CdSbP [No. 5] was studied in r²SCAN+rVV10, where its E_f equals -0.05 eV per atom.
La3YO [No. 221] was studied in r²SCAN+rVV10, where its volumetric mass density equals 6.29 g/cm³, its formation energy ΔEcp relative to the most competing phases equals 56 meV/atom, its E_coh per atom equals 5.23 eV per atom and its total density of states (TDOS) at EF equals 0.72 per eV per atom.
Na2NiH4 [No. 139] was studied in r2SCAN, where its volumetric mass density equals 2.67 g/cm³, its formation energy ΔEcp relative to the most competing phases equals -2 meV/atom and its E_coh per atom equals 2.56 eV per atom.
Sc5Ga2Sb2 [No. 64] was studied in r2SCAN (remark: the magnetic order is undecided), where its magnetic moment per atom equals 0.10 μ_B/atom.
a (10-11)-oriented Nb2Ni3Ga surface [No. 194] was studied in r2SCAN, where its E_surf equals 2.41 J m-2.
BaAu2SnSe4 [No. 23] was studied in HSE06, where its magnetic moment per atom equals 0.00 μ_B/atom.
tetragonal barium titanate was studied in r2SCAN, where its volumetric mass density equals 5.97 g/cm³, its formation energy ΔEcp relative to the most competing phases equals -39 meV/atom and its E_coh per atom equals 6.46 eV per atom. In experiments on it, the density is 6 g/cm³ (perovskite, approximate).
Within r2SCAN, Zr3O [No. 167] is found to have an elongation of the Wulff shape of 1.07, an equilibrium morphology flatness of 1, a weighted surface energy of the Wulff shape of 1.879 J m-2, an E_f of a 5 nm nanoparticle of -1.257 eV per atom and an equilibrium crystal shape (ECS) sphericity Ψ of 0.96.
a (110)-oriented Be8HgCd7Ge16P32 surface [No. 82] was studied in r2SCAN, where its E_surf equals 0.84 J m-2.
Within r²SCAN+rVV10, tetragonal lead tellurite is found to have a B0 of 44 GPa.
SrLa2Se4 [No. 122] was studied in HSE06, where its E_f equals -2.29 eV per atom.
Within r2SCAN, Bi3AsTe6 [R3m] is found to have a calculated energy band gap of 0.58 eV.
LaPtGe [No. 109] was studied in r2SCAN, where its modulus of rigidity equals 33 GPa and its Young's modulus equals 90 GPa.
Ti5Ni2Zn4 [I4/mmm] was studied in r2SCAN, where its E_f equals -0.26 eV per atom.
zircon-type ZrSiO4 was studied in r²SCAN+rVV10, where its volumetric mass density equals 4.66 g/cm³, its formation energy ΔEcp relative to the most competing phases equals -51 meV/atom and its E_coh per atom equals 7.18 eV per atom. In experiments on it, the density is 4.6 g/cm³ (zircon, natural zircon sand grains).
AgAuAl2O4 [P-6m2] was studied in r2SCAN (remark: no self-trapped carrier was found), where its energy gain upon hole self-trapping equals 0.00 eV.